Calculated properties

hexagonal Bi₂ZrY₂Se [P6₃/mmc], (112̄1) surface | DFT-r2SCAN | surface energy σ 0.88 J m-2
tetragonal Pd₅NiTe [P4/mmm] | DFT-r2SCAN | formation energy from the elements -0.13 eV atom⁻¹